We ran RPBE on a (111) slab of C15 lanthanum dialuminide and found that its adsorption energy of C by RPBE is 2.33 eV.